Calculated properties

| Formula | Symmetry | System | Theory | Remark | Result |
|---|---|---|---|---|---|
| I3F | Cmc21, No. 36 | - | PBEsol+D3 | - | calculated lowest direct band-gap energy E_dir 1.034 eV |
| TaNbAsP | Pc, No. 7 | +1.5% biaxial strain in (010), no Poisson relaxation | SevenNet-l3i5 (machine-learned potential) | without LO-TO splitting | highest Γ-point phonon frequency 338 1/cm |
| Sb2Te3 | I41md, No. 109 | same cell size and shape as In2Te3 | r²SCAN | - | calculated lowest direct band-gap energy E_dir 0.494 eV |
| Au2MnGeSe4 | I-42m | - | r²SCAN | - | ρ 6.901 g/cc; average nearest-neighbor distance ⟨d_NN⟩ 2.476 Å; cell length a 5.821 Å; lattice parameter c 11.89 Å; average distance from Au to its 4 nearest neighbors 2.593 Å |
| K2NiF4-type Ca2SiO4 | - | +0.8% axial strain in the [110] direction | r2SCAN+D4 | without LO-TO splitting | highest Γ-point phonon frequency 742 1/cm |
| barium rhodium tin germanide BaRhSnGe2 | I4mm, No. 107 | - | WC | - | near-Fermi-level density of states (DOS, window half-width ≈ 0.2 eV) 0.365 states/eV per atom |
| MgLaAl2 intermetallic | P4/mmm, No. 123 | - | r²SCAN | without LO-TO splitting | highest Γ-point phonon frequency 232 1/cm |
| LaNb2Ru3 intermetallic | P4/mmm, No. 123 | +0.8% (100) biaxial strain | r2SCAN+SOC | - | near-Fermi-level density of states (DOS, window half-width ≈ 0.2 eV) 0.618 states/eV per atom; E_strained − E_unstrained 2.420 meV/atom; direction-averaged in-plane stress σ_ip (positive for tension) 2.669 GPa |
| MoCu4Al | Cmmm | - | GGA-PBEsol | - | ΔH_f 0.03 eV/atom |
| palladium fluoride PdF4 | Fdd2, No. 43 | +2.4% (001) biaxial strain | r2SCAN+D3(BJ)-ATM | without LO-TO splitting | highest Γ-point phonon frequency 667 1/cm |
| YAu4CuGa2 | P4/mmm | - | PET-OMAD-S (machine-learned potential) | - | volume per atom 17.3 A^3/atom |
| TaPt intermetallic | P4/nmm, No. 129 | - | EAM (force field) | doubtful: it relaxed to a cell whose proportions differ from the given one's by over 8% | volume per atom 17.2 A^3/atom |